DFT results

crystal & symmetry & case & method & result \\
\hline
MgYAuCd & F-43m & on the lattice of MgYAuIn & PW91 & density of states within about 0.2 eV of the Fermi level 0.528 states/eV per atom; mean Fermi velocity 6.369 10⁵ m/s \\
AgSbSe$_2$ (silver antimony selenide) & P4/mmm & uniaxial [110] strain of +1.5%, laterally clamped & r²SCAN & density of states within about 0.2 eV of the Fermi level 0.273 states/eV per atom; mean Fermi velocity 4.017 10⁵ m/s; energy relative to the unstrained cell 1.821 meV/atom; uniaxial stress, positive in tension 1.629 GPa \\
Zr$_2$CrB$_2$ & P4/mbm & spin polarisation off & SCAN & density of states within about 0.2 eV of the Fermi level 0.666 states/eV per atom \\
BaYAs & I4/mmm & - & rSCAN & density of states within about 0.2 eV of the Fermi level 0.917 states/eV per atom \\